Simulation summary

monoclinic zirconia, nitrogen interstitial, total magnetic moment 0 μB for q = +5 and 1 μB for q = +4, metastable configuration at q = +5 by DD-r2SCAN (remark: a lower electronic state was found; one charge is never the lowest (negative U); an unsure charge correction; such values missed their lab check) => classical (Franck-Condon) emission energy for radiative electron capture at charge +5 3.77 eV
monoclinic hafnium oxide, oxygen-site vacancy adjacent to an oxygen-site vacancy, O sites: CN = 4 to Hf, d_avg = 2.20 Å, and CN = 4 to Hf, d_avg = 2.20 Å, M = 0 μB (q = 0), 1 μB (q = -1), metastable at q = 0 by HSE06 (remark: the host also self-traps holes; such energies were too low in their lab check) => vertical optical emission energy, defect to valence band, charge -1 before capture 4.16 eV, vertical photoionisation energy for hole release from charge state 0 5.57 eV
HZO [Pc, no. 7], nitrogen interstitial, total magnetic moment 1 μB for q = 0 and 0 μB for q = -1 by DD-r2SCAN (remark: the host also self-traps holes; such values missed their lab check) => vertical optical emission energy, defect to valence band, charge -1 before capture 1.25 eV, vertical photoionisation energy for hole release from charge state 0 4.80 eV
beta-gallium oxide, gallium-site vacancy adjacent to gallium-site magnesium, Ga sites: CN = 4 to O, d_avg = 1.84 Å, and CN = 6 to O, d_avg = 2.00 Å, M = 2 μB (q = -2), 1 μB (q = -3), metastable at q = -3 by HSE06 (remark: the pair isn't bound at some charges; the host also self-traps holes; its two charges lie on unlike sites; such energies were too low in their lab check) => vertical optical emission energy, defect to valence band, charge -3 before capture 1.38 eV, vertical photoionisation energy for hole release from charge state -2 3.92 eV
corundum (alumina), aluminum-site magnesium, total magnetic moment 2 μB for q = +1 and 1 μB for q = 0 by HSE06 (remark: such energies were too low in their lab check) => classical (Franck-Condon) emission energy for radiative electron capture at charge +1 6.32 eV, vertical photoionisation energy for hole release from charge state +1 1.80 eV
wurtzite gallium nitride, gallium-site vacancy adjacent to gallium-site indium, total magnetic moment 1 μB for q = -2 and 0 μB for q = -3 by DD-r2SCAN (remark: such values missed their lab check) => classical (Franck-Condon) emission energy for radiative electron capture at charge -2 0.50 eV, vertical excitation energy from the defect level to the CBM, initial charge state -3 1.72 eV, vertical optical emission energy, defect to valence band, charge -3 before capture 1.97 eV, vertical photoionisation energy for hole release from charge state -2 3.19 eV
4H-SiC [P63mc], Cl on C's site next to interstitial H, on the hexagonal site of C, net spin 1 μB at charge +1 and 0 μB at charge 0, in a metastable form at charge +1 by HISS (remark: such values missed their lab check) => classical (Franck-Condon) emission energy for radiative electron capture at charge +1 0.31 eV, vertical excitation energy from the defect level to the CBM, initial charge state 0 1.31 eV, vertical optical emission energy, defect to valence band, charge 0 before capture 2.38 eV, vertical photoionisation energy for hole release from charge state +1 3.37 eV
A-lanthanum oxide, lanthanum-site bismuth, total magnetic moment 0 μB for q = 0 and 1 μB for q = -1, metastable configuration at q = 0 by r2SCAN (remark: one charge is never the lowest (negative U); the host also self-traps holes; such energies were too low in their lab check) => vertical optical emission energy, defect to valence band, charge -1 before capture 2.01 eV
beta-silicon nitride [P63/m, no. 176], silicon-site technetium, total magnetic moment 2 μB for q = +1 and 1 μB for q = 0 by HISS (remark: such values missed their lab check) => classical (Franck-Condon) emission energy for radiative electron capture at charge +1 4.02 eV, vertical excitation energy from the defect level to the CBM, initial charge state 0 5.31 eV, vertical optical emission energy, defect to valence band, charge 0 before capture 1.31 eV, vertical photoionisation energy for hole release from charge state +1 2.60 eV
quartz (silica) [P3221, no. 154], silicon-site hafnium adjacent to oxygen-site fluorine, total magnetic moment 1 μB for q = 0 and 0 μB for q = -1, metastable configuration at q = 0 by DD-r2SCAN (remark: one charge is never the lowest (negative U); it has rearranged away from the named sites; such values missed their lab check) => classical (Franck-Condon) emission energy for radiative electron capture at charge 0 0.92 eV, vertical excitation energy from the defect level to the CBM, initial charge state -1 6.48 eV, vertical optical emission energy, defect to valence band, charge -1 before capture 4.10 eV, vertical photoionisation energy for hole release from charge state 0 9.66 eV